Calculated properties

We ran r2SCAN on r2SCAN+rVV10 geometries on a freestanding ZrO2 membrane with (101) faces and 6 cation layers, derived from the tetragonal P42/nmc polymorph (indexed on a 3.6 × 3.6 × 5.2 Å cell, with 2 H2O taken up on each face, doped with 2 Al for Zr and 1 O vacancy per 45 Å² cell, dopants in the second cation layer) (remark: the same calculation in r2SCAN+rVV10 missed its lab check; includes a lasting rearrangement of the host; the doped film is only metastable with the dopants in the middle) and found that its energy change on moving Al from the slab center to the given site (negative if downhill) is -0.366 eV per Al.